First-principles data

AlGa₅Sc₆ (#71) was studied in DFT-r2SCAN, where its E_form equals -0.60 eV per atom.
Within DFT-r2SCAN, LaPd₄Sb (#65) is found to have an E_form of -0.79 eV per atom.